Crystal	Space group	System	Method	Remark	Result
MgAl2SnO6	R3	-	r²SCAN+D3(BJ)-ATM	-	average ε_∞ 3.414; n_∞ (orientational average) 1.848; optical birefringence (extraordinary minus ordinary) -0.038
LaAuO2	R-3m	under 12 GPa pressure	DFT-LDA	-	average ε_∞ 5.497; n_∞ (orientational average) 2.345; optical birefringence (extraordinary minus ordinary) -0.082
In4BrCl3	Cm	-	DFT (r2SCAN)	-	average ε_∞ 6.052; n_∞ (orientational average) 2.460
CaSiPAs	I212121	-	DFT (PBEsol)	doubtful	average ε_∞ 11.02; n_∞ (orientational average) 3.320
ZnPb5Se6	C2/m	in the unit cell of CdPb5Se6	DFT (r2SCAN)	doubtful	average ε_∞ 14.71; n_∞ (orientational average) 3.835
NaBa2AgBr6	R3	under 2 GPa pressure	DFT (PBEsol)	-	average ε_∞ 4.001; n_∞ (orientational average) 2.000; optical birefringence (extraordinary minus ordinary) -0.057
BeZn3S2Se2	Amm2	-	DFT (r2SCAN)	-	average ε_∞ 5.737; n_∞ (orientational average) 2.395
Be2SeTe	I-42d	-	DFT (PBEsol)	-	average ε_∞ 6.953; n_∞ (orientational average) 2.637; optical birefringence (extraordinary minus ordinary) 0.004